Simulation summary

the defect-pyrochlore polymorph of SrGeO₃ (cell relaxed at zero pressure) was studied in HSE06 on r2SCAN+rVV10 geometries (remark: not checked against measurements; the defect-pyrochlore cell's phonons weren't tested), where its ΔE vs. perovskite equals 1406.3 meV per formula unit. Within HSE06 on r2SCAN+rVV10 geometries, KNbO₃ ilmenite (cell relaxed at zero pressure) (remark: not checked against measurements; the ilmenite-type cell's phonons weren't tested) is found to have a ΔE vs. perovskite of 3.5 meV per formula unit. the defect-pyrochlore polymorph of CaZrO₃ (cell relaxed at zero pressure) was studied in HSE06 on r2SCAN+rVV10 geometries (remark: not checked against measurements; the defect-pyrochlore cell is probably only metastable; the defect-pyrochlore cell's phonons weren't tested), where its ΔE vs. perovskite equals 1717.0 meV per formula unit. Within r2SCAN+rVV10, NdGaO₃ ilmenite (cell relaxed at zero pressure) (remark: not checked against measurements; the ilmenite-type cell's phonons weren't tested) is found to have a ΔE vs. perovskite of 1104.3 meV per formula unit. Within r2SCAN+rVV10, LaInO₃ ilmenite (cell relaxed at zero pressure) (remark: not checked against measurements; the ilmenite-type cell's phonons weren't tested) is found to have a ΔE vs. perovskite of 590.9 meV per formula unit. Within r2SCAN+rVV10, ilmenite-type PbSnO3 (stress-free) (remark: not checked against measurements; the ilmenite-type cell's phonons weren't tested) is found to have a ΔE vs. perovskite of -38.4 meV per formula unit. 4H-PbZrO₃ (cell relaxed at zero pressure) was studied in r2SCAN+rVV10 (remark: not checked against measurements; the 4H hexagonal cell's phonons weren't tested), where its ΔE vs. perovskite equals 457.8 meV per formula unit. Within r2SCAN+rVV10, the defect-pyrochlore polymorph of CdZrO₃ (cell relaxed at zero pressure) (remark: not checked against measurements; the defect-pyrochlore cell is probably only metastable; the defect-pyrochlore cell's phonons weren't tested) is found to have a ΔE vs. perovskite of 1873.9 meV per formula unit. the defect-pyrochlore polymorph of NaTaO₃ (cell relaxed at zero pressure) was studied in PBEsol (remark: not checked against measurements; the defect-pyrochlore cell's phonons weren't tested), where its ΔE vs. perovskite equals 488.7 meV per formula unit. Within PBEsol, CdSnO₃ ilmenite (cell relaxed at zero pressure) (remark: not checked against measurements; the ilmenite-type cell's phonons weren't tested) is found to have a ΔE vs. perovskite of -81.8 meV per formula unit. SrHfO₃ ilmenite (cell relaxed at zero pressure) was studied in HSE06 on r2SCAN+rVV10 geometries (remark: not checked against measurements; the ilmenite-type cell's phonons weren't tested), where its ΔE vs. perovskite equals 347.3 meV per formula unit. 4H-BaZrO₃ (cell relaxed at zero pressure) was studied in r2SCAN+rVV10 (remark: not checked against measurements; the 4H hexagonal cell's phonons weren't tested), where its ΔE vs. perovskite equals 707.5 meV per formula unit. 4H hexagonal AgNbO3 (stress-free) was studied in LDA (remark: not checked against measurements; the 4H hexagonal cell's phonons weren't tested), where its ΔE vs. perovskite equals 352.4 meV per formula unit. Within LDA, defect-pyrochlore KTaO3 (stress-free) (remark: not checked against measurements; the defect-pyrochlore cell's phonons weren't tested) is found to have a ΔE vs. perovskite of 344.3 meV per formula unit. Within LDA, the defect-pyrochlore polymorph of BaSnO₃ (cell relaxed at zero pressure) (remark: not checked against measurements; the defect-pyrochlore cell's phonons weren't tested) is found to have a ΔE vs. perovskite of 1362.4 meV per formula unit. Within HSE06 on r2SCAN+rVV10 geometries, LaYbO₃ ilmenite (cell relaxed at zero pressure) (remark: not checked against measurements; the ilmenite-type cell's phonons weren't tested) is found to have a ΔE vs. perovskite of 315.5 meV per formula unit. 4H-TbScO₃ (cell relaxed at zero pressure) was studied in HSE06 on r2SCAN+rVV10 geometries (remark: not checked against measurements; the 4H hexagonal cell's phonons weren't tested), where its ΔE vs. perovskite equals 447.4 meV per formula unit. Within PBEsol, 4H-NaNbO₃ (cell relaxed at zero pressure) (remark: not checked against measurements; functionals give different forms of the 4H hexagonal cell; the 4H hexagonal cell's phonons weren't tested) is found to have a ΔE vs. perovskite of 492.6 meV per formula unit. DyAlO₃ ilmenite (cell relaxed at zero pressure) was studied in LDA (remark: not checked against measurements; the ilmenite-type cell's phonons weren't tested), where its ΔE vs. perovskite equals 1034.7 meV per formula unit. ilmenite-type SmAlO3 (stress-free) was studied in HSE06 on r2SCAN+rVV10 geometries (remark: not checked against measurements; the ilmenite-type cell's phonons weren't tested), where its ΔE vs. perovskite equals 1143.2 meV per formula unit. 4H hexagonal LaScO3 (stress-free) was studied in LDA (remark: not checked against measurements; the 4H hexagonal cell's phonons weren't tested), where its ΔE vs. perovskite equals 626.9 meV per formula unit. Within HSE06 on r2SCAN+rVV10 geometries, SrTiO₃ ilmenite (cell relaxed at zero pressure) (remark: not checked against measurements; the ilmenite-type cell's phonons weren't tested) is found to have a ΔE vs. perovskite of 553.9 meV per formula unit. Within r2SCAN+rVV10, 4H-CaGeO₃ (cell relaxed at zero pressure) (remark: not checked against measurements; the 4H hexagonal cell's phonons weren't tested) is found to have a ΔE vs. perovskite of 335.3 meV per formula unit. Within PBEsol, GdScO₃ ilmenite (cell relaxed at zero pressure) (remark: not checked against measurements; the ilmenite-type cell's phonons weren't tested) is found to have a ΔE vs. perovskite of 343.8 meV per formula unit.